DFT results

DFT (PBE) run on Ca3Hg2, (100)-oriented film, approximately 8 Å thick, with Ag on the outermost Hg sites (remark: doubtful) finished: density of states within about 0.2 eV of the Fermi level = 0.800 states/eV per atom
r2SCAN meta-GGA run on (10-10) trigonal NiAuSn2 surface [P-3m1], thickness t = 10.9 Å (remark: doubtful: it includes the strain energy of another functional's geometry) finished: surface energy = 0.90 J/m²
DFT (PBE) run on tetragonal ReNCl4 [I4], neutral Re monovacancy, 24-atom supercell finished: calculated gap between filled and empty levels = 0.175 eV
PET-MAD-S 1.6 (machine-learned potential) run on monoclinic Cs4RbF5 [C2/m] finished: bulk modulus = 24 GPa
DFT (PBE) run on (11-20) rhombohedral ScTe2Sb3Se surface [R3m], thickness t = 6.2 Å finished: density of states within about 0.2 eV of the Fermi level = 0.420 states/eV per atom
DFT (PBE) run on trigonal SnGeSi [P3m1], Ge-site In (next to 1 Ge and 3 Sn), 1 out of 8 finished: density of states within about 0.4 eV of the Fermi level = 0.123 states/eV per atom
r2SCAN meta-GGA run on trigonal HfTaZrN3 [P3m1] finished: density of states within about 0.4 eV of the Fermi level = 0.338 states/eV per atom
DFT (PBE) run on (110) fluorite-type Al2Cu surface, thickness t = 12.3 Å finished: surface energy = 1.24 J/m²
DFT-LDA run on TiW [Cmmm], (100) surface, 9.4 Å film finished: surface energy = 3.05 J/m²
PET-OMat-S (machine-learned potential) run on tetragonal MgPd5P [P4/mmm], Mg-site Li, 1 out of 4 finished: substitution energy = 1.00 eV
DFT-LDA run on (001) orthorhombic NiAl2 surface [Immm], thickness t = 4.0 Å finished: work function = 4.03 eV
r2SCAN meta-GGA run on AlCl3 [Pm-3m] (remark: doubtful) finished: hole mass (harmonic mean over directions) = 1.050 m_e